At the HSE06@PBE level, CsSbF6 (R-3) shows a calculated E_g (direct) of 7.878 eV. According to DFT-PBE, ordered Rb0.5K0.5Cl (#123) (-0.8% axial strain in the [001] direction) has a calculated E_g (direct) of 4.904 eV. According to DFT-HSE06, a 2D form of HfS2 (constrained to the HfSe2 lattice) has a calculated E_g (direct) of 3.075 eV. According to PBE+D3(BJ), ordered WSe1.75Te0.25 (#6) (biaxially strained by +0.8% in the (001) plane) has a calculated E_g (direct) of 1.044 eV. According to HSE06@PBE, ordered W0.5Mo0.5O3 (#11) (biaxially strained by +2% in the (001) plane) has a calculated E_g (direct) of 1.747 eV. According to DFT-PBE, Na2SnWO6 (R-3) has a calculated E_g (direct) of 2.941 eV. According to HSE06@PBE, a 2D form of W2MoS6 has a calculated E_g (direct) of 2.464 eV. At the DFT-HSE06 level, marcasite FeS2 (biaxially strained by +2% in the (001) plane) shows a calculated E_g (direct) of 2.640 eV.